| formula | method | result |
|---|---|---|
| single In adatom on clean TiC(100) | r²SCAN+rVV10 | distance to the closest C atom at the energetically most favorable site 2.33 Å; h_ad at the global-minimum site (zero at the clean surface's outermost atom) 2.42 Å; Bader charge q in the most favorable site 0.45 e; absolute Hirshfeld spin moment of the adatom at its most stable site 0.00 μ_B |
| single Pd adatom on clean TaC(100) | r²SCAN+rVV10 | closest C separation at the diffusion saddle point (lowest-barrier hop) 2.45 Å; elevation above the unadsorbed surface's outermost atom at the activated state of the easiest hop 1.86 Å; Bader charge at the saddle point of the lowest-barrier hop -0.27 e; magnitude of the adatom's Hirshfeld spin moment at the transition state of the lowest-barrier hop 0.00 μ_B |